DFT results

compound; symmetry; method; largest magnitude of the magnetisation integrated over one V-centred atomic sphere [μ_B]
Br4MgV; P2/m; DFT-HSE06; 2.58